Calculated properties

Formula  Symmetry  Case  Functional  Local moment on the As atom (charge -1, in its PAW sphere) [μB]
InAlP2  P-4m2, No. 115  As replacing In  DFT-r2SCAN  0.23